Compound & System & Method & Remark & Result \\
\hline
amorphous Si$_{3}$N$_{4}$ with 4.3×10¹⁴ cm⁻² NH$_{2}$ and 4.3×10¹⁴ cm⁻² NH & reaction [C4H10N]H* + HfCp(NMe2)3 → [C4H10N]Hf(C5H5)(NMe2)2* + HNMe2 (HfCp(NMe2)3 = (cyclopentadienyl)tris(dimethylamido)hafnium) at a full inhibitor layer of butylamine (bound by BuNH2 → C4H11N*; 1.7 per nm²), less one molecule per cell,, 1.16 nm² supercell, gas pressure 10 Pa & transition-state theory on HSE06-D3(BJ)//r²SCAN+rVV10 & not checked against measurements; its edge-sharing tetrahedra may be unusually reactive; one patch of a glass that a learned potential made; the slab has a lower form; with estimated vibrations & log10 of the net rate per site in s⁻¹ at 150 °C, ignoring competing reactions 2.6; log10 of the net rate per site in s⁻¹ at 250 °C, ignoring competing reactions 1.5; log10 of the net rate per site in s⁻¹ at 350 °C, ignoring competing reactions 0.7 \\
amorphous WO3 with 4.1 OH per nm² (a model of tungsten's native oxide) & reaction O-H* + Ru(EtCp)2 → O-Ru(EtCp)* + EtCpH (Ru(EtCp)2 = bis(ethylcyclopentadienyl)ruthenium) at a full inhibitor layer of butylphosphonic acid (bound by BuPO3H2 + OH* → PC4H10O3* + H2O; 1.4 per nm²), 1.46 nm² cell, gas at 10 Pa & transition-state theory on HSE06-D3(BJ)//r²SCAN+rVV10 & not checked against measurements; an upper limit; assumes that the by-product leaves freely; from a constrained structure, not a true saddle; its electronic state is in doubt; one patch of a glass that a learned potential made; the final products' energy is unknown; with estimated vibrations & log10 of the net rate per site in s⁻¹ at 150 °C, ignoring competing reactions -7.8; log10 of the net rate per site in s⁻¹ at 250 °C, ignoring competing reactions -6.6; log10 of the net rate per site in s⁻¹ at 350 °C, ignoring competing reactions -5.8 \\
amorphous TiO2 with 4.1 OH per nm² & reaction O-H* + MoO2Cl2 → O-MoO2Cl* + HCl, 1.46 nm² cell, gas at 10 Pa & transition-state theory on rev-vdW-DF2//r²SCAN+rVV10 & this method missed its lab check on sticking probabilities; a higher saddle may lie on the way; one patch of a glass that a learned potential made & log10 of the net rate per site in s⁻¹ at 150 °C, ignoring competing reactions 4.3; log10 of the net rate per site in s⁻¹ at 250 °C, ignoring competing reactions 4.2; log10 of the net rate per site in s⁻¹ at 350 °C, ignoring competing reactions 3.9; log10 of the net rate per site in s⁻¹ at 450 °C, ignoring competing reactions 3.5 \\
H-terminated Si$_{0.5}$Ge$_{0.5}$(100)-(2×1) (one H per dimer atom) & reaction Ge-H* + Si2H6 → Ge-SiH2(SiH3)* + H2, 1.22 nm² supercell, gas pressure 10 Pa & transition-state theory on r²SCAN+rVV10 & this method missed its lab check on sticking probabilities; one random arrangement of the alloy & log10 of the net rate per site in s⁻¹ at 150 °C, ignoring competing reactions -19.5; log10 of the net rate per site in s⁻¹ at 250 °C, ignoring competing reactions -15.6; log10 of the net rate per site in s⁻¹ at 350 °C, ignoring competing reactions -13.0; log10 of the net rate per site in s⁻¹ at 450 °C, ignoring competing reactions -11.0 \\
clean Ru(0001) surface & reaction Ru(tmm)(CO)3 → Ru(tmm)(CO)2* + CO* (Ru(tmm)(CO)3 = tricarbonyl(trimethylenemethane)ruthenium) at a full inhibitor layer of butylphosphonic acid (bound by BuPO3H2 → PC4H10O3* + ½ H2; 5.7 per nm²), less one molecule per cell,, 1.57 nm² supercell, gas pressure 10 Pa & transition-state theory on optB88-vdW//r²SCAN+rVV10 & not checked against measurements; from a constrained structure, not a true saddle; the final products' energy is unknown; the inhibitors move aside, over an unknown barrier; the reference layer relaxed to a lower form; with estimated vibrations & log10 of the net rate per site in s⁻¹ at 150 °C, ignoring competing reactions -39.7; log10 of the net rate per site in s⁻¹ at 250 °C, ignoring competing reactions -32.3; log10 of the net rate per site in s⁻¹ at 350 °C, ignoring competing reactions -27.3 \\
clean Mo(110) surface & reaction HBpin → B(pin)* + H* (HBpin = pinacolborane), 1.12 nm² supercell, gas pressure 10 Pa & transition-state theory on optB88-vdW//r²SCAN+rVV10 & r2SCAN+rVV10 missed its lab check on sticking probabilities; assumes that the H is carried off & log10 of the net rate per site in s⁻¹ at 150 °C, ignoring competing reactions 4.4; log10 of the net rate per site in s⁻¹ at 250 °C, ignoring competing reactions 4.3; log10 of the net rate per site in s⁻¹ at 350 °C, ignoring competing reactions 4.3; log10 of the net rate per site in s⁻¹ at 450 °C, ignoring competing reactions 4.2 \\
dried non-crystalline SiO$_{2}$ featuring exposed, strained Si sites and free OH groups at an areal density of 1.4 nm⁻² & reaction SiH3Cl → SiH3* + Cl*, 1.45 nm² supercell, gas pressure 10 Pa & transition-state theory on optB88-vdW//r²SCAN+rVV10 & r2SCAN+rVV10 missed its lab check on sticking probabilities; one patch of a glass that a learned potential made; the slab has a lower form & log10 of the net rate per site in s⁻¹ at 150 °C, ignoring competing reactions -1.6; log10 of the net rate per site in s⁻¹ at 250 °C, ignoring competing reactions -1.2; log10 of the net rate per site in s⁻¹ at 350 °C, ignoring competing reactions -0.9; log10 of the net rate per site in s⁻¹ at 450 °C, ignoring competing reactions -0.7 \\
bare W(110) & reaction Mo(NtBu)2(NMe2)2 → Mo(NtBu)2(NMe2)* + NMe2* (Mo(NtBu)2(NMe2)2 = bis(tert-butylimido)bis(dimethylamido)molybdenum) at a full inhibitor layer of butylphosphonic acid (bound by BuPO3H2 → PC4H10O3* + ½ H2; 5.4 per nm²), less one molecule per cell,, 1.48 nm² cell, gas at 10 Pa & transition-state theory on rev-vdW-DF2//r²SCAN+rVV10 & not checked against measurements; from a constrained structure, not a true saddle; its electronic state is in doubt; the final products' energy is unknown; the inhibitors move aside, over an unknown barrier; the reference layer relaxed to a lower form; with estimated vibrations & log10 of the net rate per site in s⁻¹ at 150 °C, ignoring competing reactions -115.9; log10 of the net rate per site in s⁻¹ at 250 °C, ignoring competing reactions -95.1; log10 of the net rate per site in s⁻¹ at 350 °C, ignoring competing reactions -80.8 \\
bare Cu(111) & reaction [C4H9S]* + AlMe3 → Me* + [C4H9S]AlMe2 (AlMe3 = trimethylaluminium) at a full inhibitor layer of butanethiol (bound by BuSH → C4H9S* + ½ H2; 6.1 per nm²), 1.48 nm² cell, gas at 10 Pa & transition-state theory on rev-vdW-DF2//r²SCAN+rVV10 & not checked against measurements; a higher saddle may lie on the way; from a constrained structure, not a true saddle; with estimated vibrations & log10 of the net rate per site in s⁻¹ at 150 °C, ignoring competing reactions -30.9; log10 of the net rate per site in s⁻¹ at 250 °C, ignoring competing reactions -25.1; log10 of the net rate per site in s⁻¹ at 350 °C, ignoring competing reactions -21.1 \\
amorphous Al2O3 with 7.2 OH per nm² & reaction [CH3S]* + Mo(CO)6 → [CH3S]Mo(CO)5* + CO at a full inhibitor layer of methanethiol (bound by MeSH + OH* → CH3S* + H2O; 4.5 per nm²), 1.11 nm² cell, gas at 10 Pa & transition-state theory on ωB97M-V//r²SCAN+rVV10 & not checked against measurements; one patch of a glass that a learned potential made; the slab has a lower form; with estimated vibrations & log10 of the net rate per site in s⁻¹ at 150 °C, ignoring competing reactions -6.4; log10 of the net rate per site in s⁻¹ at 250 °C, ignoring competing reactions -5.1; log10 of the net rate per site in s⁻¹ at 350 °C, ignoring competing reactions -4.2 \\
Cu2O(100) with 5.6 bridging OH per nm² (a model of copper's native oxide) & reaction Ru(tmm)(CO)3 → Ru(tmm)(CO)2* + CO (Ru(tmm)(CO)3 = tricarbonyl(trimethylenemethane)ruthenium) at a full inhibitor layer of 3-hexyne (bound by hexyne + H* → C6H11*; 2.8 per nm²), 1.43 nm² cell, gas at 10 Pa & transition-state theory on HSE06-D3(BJ)//r²SCAN+rVV10 & not checked against measurements; a higher saddle may lie on the way; an unconfirmed saddle; the separated products may be too high; with estimated vibrations & log10 of the net rate per site in s⁻¹ at 150 °C, ignoring competing reactions -30.4; log10 of the net rate per site in s⁻¹ at 250 °C, ignoring competing reactions -24.6; log10 of the net rate per site in s⁻¹ at 350 °C, ignoring competing reactions -20.7 \\
non-crystalline HfO$_{2}$ with 6.7 surface OH groups per square nanometer & reaction [C6H6N]* + Hf(MeCp)2Me2 → Me* + [C6H6N]Hf(MeCp)2Me (Hf(MeCp)2Me2 = dimethylbis(methylcyclopentadienyl)hafnium) at a full inhibitor layer of aniline (bound by aniline + OH* → C6H6N* + H2O; 4.2 per nm²), less one molecule per cell,, 1.19 nm² supercell, gas pressure 10 Pa & transition-state theory on r²SCAN+rVV10 & not checked against measurements; from a constrained structure, not a true saddle; one patch of a glass that a learned potential made; with estimated vibrations & log10 of the net rate per site in s⁻¹ at 150 °C, ignoring competing reactions -16.0; log10 of the net rate per site in s⁻¹ at 250 °C, ignoring competing reactions -13.6; log10 of the net rate per site in s⁻¹ at 350 °C, ignoring competing reactions -11.9 \\
hydroxylated monoclinic ZrO2(-111), with 4.5 bridging OH per nm² & reaction [C4H10O3P]H* + HfCl4 → [C4H10O3P]HfCl3* + HCl at a full inhibitor layer of butylphosphonic acid (bound by BuPO3H2 + OH* → PC4H10O3* + H2O; 4.5 per nm²), less one molecule per cell,, 1.33 nm² cell, gas at 10 Pa & transition-state theory on rev-vdW-DF2//r²SCAN+rVV10 & not checked against measurements; a chelated product may be lower; an unconfirmed saddle; the reference layer relaxed to a lower form; with estimated vibrations & log10 of the net rate per site in s⁻¹ at 150 °C, ignoring competing reactions -1.9; log10 of the net rate per site in s⁻¹ at 250 °C, ignoring competing reactions -1.6; log10 of the net rate per site in s⁻¹ at 350 °C, ignoring competing reactions -1.4 \\